First-principles data

| crystal | space group | functional | B$_{0}$ [GPa] |
|---|---|---|---|
| Sc$_{4}$FeGa$_{12}$ | Im$\bar{3}$m | r2SCAN meta-GGA | 92 |